Simulation summary

aqueous cleavage of the Si-H bond of Si(SiH3)(NH2)(OH)-H (a cluster model of silicon with nitrogen) by F⁻, 3 additional explicit H₂O, etchant at 1 mol L⁻¹, associative reaction path / PBE0-D3(BJ)/SMD//B3LYP-D4 (remark: this method missed its lab check) / largest free energy barrier at 25 °C measured from the reactants or any preceding minimum: 70.6 kJ/mol / log10(k_Eyring/s⁻¹) per bond at 25 °C with 1 mol/L etchant: 0.4
single Au adatom on bare α-quartz SiO2(0001), closed by siloxane bridges / transition-state theory on rev-vdW-DF2 (remark: the same calculation in r2SCAN+rVV10 missed its lab check on barriers; the prefactor is assumed, and may be tenfold off; only a scale, as the barrier is under 3 kT) / single-path hopping rate in the most favorable direction at 25 °C: 2e+12 s⁻¹ / single-path hopping rate in the most favorable direction at 100 °C: 3.2e+12 s⁻¹ / single-path hopping rate in the most favorable direction at 250 °C: 5.7e+12 s⁻¹ / single-path hopping rate in the most favorable direction at 400 °C: 8.5e+12 s⁻¹
monolayer α-In₂Se₃ (tetrahedral side up) atop monolayer α-In₂Se₃ (tetrahedral side down) in the AbBcA BaCcB arrangement, biaxial strain of +2%, stacking sequence read from the bottom up, capital letters denote anions / DFT-LDA (remark: not checked against measurements) / interlayer gap Δz between the interfacial atomic planes: 2.734 Å / potential step ΔV (upper minus lower vacuum): 43.0 mV / interlayer shear frequency ω_S in the rigid-layer model: 14.7 1/cm / LB mode frequency (rigid-layer approximation): 24.2 1/cm / average electrostatic potential at the top-layer atoms relative to the bottom-layer atoms: 44.0 mV
otherwise H-saturated Ge(001)(2×1), reaction SnH3* → SnH* + H2(g) (elimination from an adsorbed fragment; the group's H leaves with one of its own H atoms) at the two atoms of one dimer (Ge-SnH3 and Ge-H), 2.56 nm² simulation cell / transition-state theory on r2SCAN+rVV10 (remark: not checked against measurements; a higher saddle may lie on the way; a lower path may exist; the surface rearranged as it relaxed) / log10(k/s⁻¹) at 300 °C: 1.3 / log10(k/s⁻¹) at 400 °C: 3.1 / log10(k/s⁻¹) at 500 °C: 4.3
monoclinic ZrO₂, nitrogen dopant on an oxygen site (N_O), +2 charge state, spin-1/2, at the O site with 3 Zr neighbors at an average distance of 2.09 Å, near-C1 symmetry / HSE06 hybrid DFT / sum of N atomic spin populations: 0.78 electrons / sum of O atomic spin populations: 0.22 electrons / sum of Zr atomic spin populations: 0.01 electrons
diamond cubic Si (Fd-3m), interstitial C next to interstitial C, charge -1, C2h symmetry / HSE06 at r2SCAN's lattice / mean distance from C to 3 Si neighbours (for the defect's C with the shorter distance to its nearest Si, 64-site cell, one k-point): 1.784 Å / mean distance from C to 3 Si neighbours (for the defect's C with the longer distance to its nearest Si, 64-site cell, one k-point): 1.809 Å
polar orthorhombic (Pca21) ZrO2 with Sc on 3.12% of the cation sites and Cl on 1.56% of the anion sites, stress-free, one quasi-random Zr31ScO63Cl cell, single domain, axis 1 the long one and 3 along the polarization as counted from fluorite / DFT (PBEsol) (remark: not checked against measurements) / C11: 356 GPa / C22: 362 GPa / C33: 348 GPa / C23: 120 GPa / C13: 103 GPa / C12: 141 GPa
clean Mo(110) vs. amorphous TiO₂ with 4.1 OH/nm², initial uptake of MoF6 with no inhibitor, 10 Pa precursor partial pressure / transition-state theory on rev-vdW-DF2//r2SCAN+rVV10 (no better than guessing on published processes) (remark: this method missed its lab check on sticking probabilities; first steps on ideal surfaces, not a film's selectivity; one patch of a glass that a learned potential made; this approach missed its lab check on selectivity; uptake on Mo(110) may be too high; uptake on TiO2 may be too high) / log10 of the uptake rate ratio of Mo(110) to TiO₂ at 250 °C: 4.3 / log10 of the uptake rate ratio of Mo(110) to TiO₂ at 400 °C: 4.2 / log10 of the uptake rate ratio of Mo(110) to TiO₂ at 550 °C: 4.1
protonolysis reaction GeCl₄(g) + N₂H₄(g) → GeCl₃NHNH₂(g) + HCl(g) / ωB97M-V//ωB97X-D3(BJ) / ΔH_r(T = 298 K): 33.0 kJ/mol / reaction free energy ΔG at 100 °C and 1 bar: 31.4 kJ/mol / reaction free energy ΔG at 200 °C and 1 bar: 31.1 kJ/mol / reaction free energy ΔG at 300 °C and 1 bar: 30.6 kJ/mol / reaction free energy ΔG at 400 °C and 1 bar: 30.0 kJ/mol
amorphous oxide of In and Ga in the atomic ratio 1:1, H atom (neighbours Ga at 1.92 Å (which has 4 O); nearest O at 2.11 and 2.18 Å) with the most spin in its sphere at interstitial H (charge 0; as H on metal; nearest metals Ga at 1.9 Å, Ga at 2.5 Å, In at 2.7 Å, Ga at 2.7 Å and In at 2.7 Å) / LAK on r2SCAN geometries (remark: a learned potential made the glass; this form is never the stable one in HSE06) / N_s↑ − N_s↓ in the atom's PAW sphere: 0.299 electrons
bixbyite In₂O₃ (#206), defect pair of a hydrogen interstitial defect and a carbon dopant on an oxygen site (Hᵢ–C_O), energetically preferred configuration in each charge state / DD-r2SCAN (remark: not checked against measurements) / minimum eigenvalue of the elastic dipole tensor P(q = +1), electron chemical potential at the VBM (positive for a defect that expands the host): 2.8 eV / elastic dipole tensor, middle principal component, q = +1, E_F at VBM, positive if the defect expands the lattice: 5.4 eV / largest eigenvalue of the defect force-dipole tensor at charge +1, with the Fermi level at the valence band edge (positive when the defect expands the lattice): 20.4 eV
4H-SiC, defect pair of an oxygen interstitial defect and a nitrogen interstitial defect (Oᵢ–Nᵢ), energetically preferred configuration in each charge state / HSE06 hybrid DFT (remark: not checked against measurements) / (+1/-1) charge transition level above the VBM at -1.5% hydrostatic volume change: 1.622 eV / (+1/-1) charge transition level above the VBM at +1.5% hydrostatic volume change: 1.635 eV / ε(+1/-1) − E_VBM at -2% biaxial (001) strain: 1.730 eV / ε(+1/-1) − E_VBM at +2% biaxial (001) strain: 1.362 eV / (+1/-1) charge transition level above the VBM at -1% strain under uniaxial stress along [100], most favorable defect orientation: 1.604 eV / (+1/-1) charge transition level above the VBM at +1% strain under uniaxial stress along [100], most favorable defect orientation: 1.563 eV
InGaZnO₄ in the amorphous phase, In atom (with a share of the trapped electrons; neighbours O at 2.11, 2.26, 2.26 and 2.30 Å; nearest metal Zn at 2.55 Å; 1.87 Å from the defect) at an O vacancy holding one H (charge -1; as H on metal; the missing O was bonded to 3 In and 1 Zn; nearest metals Zn at 1.6 Å, In at 1.9 Å, In at 2.4 Å, In at 2.4 Å and Ga at 3.5 Å) / LAK on r2SCAN geometries (remark: such values missed their lab check, which had only other elements; a learned potential made the glass; metals trap two of the electrons, and in HSE06 such forms are almost never as stable as charge +1) / ¹¹⁵In C_Q: -360 MHz / electric-field-gradient (EFG) asymmetry η: 0.20
AlCl adsorbed on Al-terminated θ-CuAl2(001) precovered with 15.7 Al per nm², periodic surface cell of 1.46 square nanometres / rev-vdW-DF2 (remark: the surface itself rearranges; an adsorbed state may be short-lived) / Bader charge on the adsorbate (net): 0.11 e / adsorption-induced work function change: 0.42 eV / highest harmonic vibrational frequency of the adsorbate: 511 1/cm
non-crystalline In–Ga–Zn oxide with [In]:[Ga]:[Zn] = 3:1:2, O atom (bonded to 2 In and 2 Zn; 3.76 Å from the defect) at interstitial H (charge +1; as a hydroxyl; nearest metals In at 2.6 Å, In at 2.7 Å, In at 2.7 Å, Zn at 2.9 Å and Ga at 3.0 Å) / r2SCAN meta-GGA (remark: not checked against measurements; a learned potential made the glass; the structure isn't a minimum in HSE06; without the cell's charged background, about 0.2 eV higher per unit of positive charge; with the core hole its sign may differ) / initial-state O 1s core-level shift (CLS) from the mean O binding energy in the defect-free film: -0.19 eV / initial-state chemical shift of the O 1s XPS binding energy from the same atom's defect-free value: 0.01 eV
adsorbed SiCl₂N(CH₃)₂ on Co/Si-terminated CoSi(100) / optB88-vdW//rev-vdW-DF2 (remark: the same calculation in rev-vdW-DF2 missed its lab check) / formation energy relative to CH₄(g), NH₃(g), SiH₄(g), HCl(g) and H₂(g): -2.42 eV
one excess Tl atom in methyl-terminated silicate glass (SiCOH) having 2 methyl groups per 3 Si atoms, charge state 0, ground-state site in each structural model, averaged over models / DD-PBE0 on r2SCAN geometries (remark: not checked against measurements; the glass is a bond-switching model) / formation energy with μ_Tl set to the energy of an isolated Tl atom: 0.01 eV
gas-phase dissociation MnCp(NH2)⁺ → MnCp + NH2⁺ / ωB97M-V//ωB97X-D3(BJ) (remark: not checked against measurements) / dissociation energy at 0 K: 7.20 eV
bare Mo(110) slab, reaction Hf(NMe2)4 → Hf(NMe2)3* + NMe2* (Hf(NMe2)4 = tetrakis(dimethylamido)hafnium) at a full inhibitor layer of acetylacetone (enol) (bound by Hacac → C5H7O2* + ½ H2; 3.3 per nm²), less one molecule per cell,, 1.54 nm² periodic slab model / r2SCAN+rVV10 (remark: not checked against measurements; an unconfirmed saddle) / ΔE‡ relative to the separated reactants: 0.36 eV / activation energy E_a referenced to the adsorbed state: 1.19 eV / ΔE_TS = E_TS(with inhibitor) − E_TS(without inhibitor), best site on each surface: 3.56 eV
gaseous ZnCl2(AsH3)⁺, doublet, in loosely held pieces, cation of: (arsine)dichlorozinc / ωB97X-D3(BJ) (remark: DFT may falsely share the charge between the ion's pieces) / zero-point energy: 0.718 eV / lowest harmonic vibrational frequency: 27 1/cm / highest ν_harm: 2404 1/cm
C54 TiSi₂ (#70), niobium–vacancy pair moving on the titanium sublattice, path: the lowest for long-range travel / DFT (PBEsol) (remark: a rival form or path lies close; not checked against measurements) / lowest principal component of the activation elastic dipole tensor, transition state minus the orientation average of the ground state (positive if the crystal expands): -0.4 eV / intermediate principal component of the activation elastic dipole, saddle point minus orientation-averaged ground state (positive if it expands the crystal): 8.8 eV / highest principal value of the activation elastic dipole tensor (saddle point minus orientation-averaged ground state, positive for expansion): 16.7 eV
Al (Fm-3m) / RPBE + transition-state theory with r2SCAN vibrations (remark: the same calculation in r2SCAN missed its lab check on diffusion in compounds, but not in pure metals) / local Arrhenius slope at 300 °C, as an activation energy, of the net-transport (not tracer) diffusivity of Al: 1.26 eV / base-10 logarithm of the net-transport diffusion coefficient of aluminum, as distinct from its tracer value, in cm²/s at 100 °C: -17.8 / base-10 logarithm of the net-transport diffusion coefficient of aluminum, as distinct from its tracer value, in cm²/s at 300 °C: -11.9 / base-10 logarithm of the net-transport diffusion coefficient of aluminum, as distinct from its tracer value, in cm²/s at 400 °C: -10.2
gaseous InCl(NEt2), name: chloro(diethylamido)indium / r2SCAN-D4//ωB97X-D3(BJ) (remark: not checked against measurements; the ion is at best metastable) / AIE: 6.99 eV
tungsten impurity at the Σ5 (210)[001] symmetric tilt boundary in fcc iridium, areal solute density 1.21 atoms/nm² / DFT (PBEsol) (remark: the same calculation in r2SCAN missed its lab check) / impurity segregation energy at its preferred segregation site, relative to its preferred site in bulk iridium (negative if bound): -0.11 eV